We ran LDA on scandium-doped GaN, hexagonal BN-like polymorph with planarity enforced, 50% cation-site doping (clamped to the wurtzite phase's (0001) plane at +2% biaxial strain, one quasi-random Ga24Sc24N48 cell) (remark: not checked against measurements) and found that its cell length a is 3.426 Å and its c-axis lattice parameter is 4.523 Å.
We ran HSE06 on polar orthorhombic (Pca21) ZrO2 with Sr on 3.12% of the cation sites and Mo on 3.12% of the cation sites (stress-free, one quasi-random Zr30SrMoO64 cell, single domain, axis 1 the long one and 3 along the polarization as counted from fluorite) (remark: not checked against measurements) and found that its stiffness matrix element C11 is 248 GPa, its stiffness matrix element C22 is 364 GPa, its stiffness matrix element C33 is 359 GPa, its stiffness matrix element C23 is 117 GPa, its stiffness matrix element C13 is 64 GPa and its stiffness matrix element C12 is 93 GPa.
When TaH2 adsorbed on the N-terminated (10-11) surface of ε-TaN is calculated with rev-vdW-DF2, the closest Ta(ads)–N(surf) contact is 2.01 Å, the shortest Ta(adsorbate)–Ta(surface) bond length is 2.77 Å, the closest H(ads)–Ta(surf) contact is 1.93 Å and the maximum Ta-H bond length within the adsorbate is 1.93 Å.
We ran RPBE//r²SCAN+rVV10 on the etch step (*O)3Si(OH) + HF(g) + H2O(g) → (*O)2SiF(OH) + *OH + H2O(g) (HF breaking the Si-O back bond, with H2O as the proton's relay) on amorphous SiO2 (4.1 OH/nm²) (at a site where one Si atom starts bonded to O at 1.59, O at 1.61, O at 1.64, O at 1.65 Å, 1.45 nm² cell) (remark: r2SCAN+rVV10 missed its lab check on barriers; one patch of a glass that a learned potential made; one site of one small amorphous model; the surface is metastable, as it has a lower form) and found that its E_a from the adsorbed state is 1.44 eV, its transition-state energy relative to the separated reactants is 0.59 eV and its reverse barrier height referenced to the adsorbed products is 1.97 eV.
We ran transition-state theory on optB88-vdW//r²SCAN+rVV10 on the reaction HfCp(OMe)3 → C8H13HfO3* + H* (by C-H scission; HfCp(OMe)3 = (cyclopentadienyl)trimethoxohafnium) at a full inhibitor layer of bis(dimethylamino)dimethylsilane (bound by SiMe2(NMe2)2 → SiC6H17N2* + ½ H2; 1.9 per nm²) on clean Ru(0001) (1.57 nm² cell, gas at 10 Pa) (remark: not checked against measurements; an unconfirmed saddle; with estimated vibrations) and found that its Arrhenius activation energy of the reaction from the adsorbed state at 250 °C is 0.97 eV, its log10 of the rate constant from the adsorbed state in s⁻¹ at 250 °C is -1.0, its log k_b (base 10, backward reaction, s⁻¹) at 250 °C is 8.3 and its log10 of the reactive sticking coefficient at 250 °C is -11.7.
We ran PBEsol on HSE06 geometries on C on O's site in rutile SnO2 [P42/mnm] (charge -1, spin 1/2, about C2v symmetry, nucleus: Sn with 6 O at 1.99 to 2.08 Å, 4.72 Å from the atom with the most spin) (remark: the isotropic part lacks core polarization) and found that its Fermi contact term of the ¹¹⁹Sn hyperfine interaction is 52.8 MHz and its axial hyperfine parameter b(¹¹⁹Sn) in A∥ = a + 2b is 0.67 MHz.
When a surface Al atom (bonded to 3 N, and to F of the adsorbate; 1.9 Å below the adsorbate-free surface's top heavy atom) beside reacted HF (split into F (on Al) and H (on N)) on AlN(0001), with NH2 on three in four of the top Al atoms and NH3 on the rest (coverage 1.00 per nm²) is calculated with PBEsol ΔSCF on r²SCAN+rVV10 geometries (remark: its lab check passed, but had no case like this; the slab has an unscreened polarization field; the slab's own field lowers the top's lines by roughly 0.55 eV against the substrate's; its calibration, in a metal, may not carry over; other products may be lower), the Al 2p3/2 core-level binding energy (CLBE, from the surface's pre-adsorption vacuum level, aligned to one measured peak) is 77.30 eV.
We ran r2SCAN on P on Si's site next to interstitial H in 4H-SiC [P63mc] (4H polytype, charge 0, on the Si site with 4 C at 1.89 to 1.90 Å, atom: C with 3 Si at 1.90 to 1.91 Å and 1 P at 1.98 Å, 2.0 Å from the defect) and found that its ground-state Bader charge of C is -2.38 e and its Δq_Bader(C) relative to the pristine bulk is 0.35 e.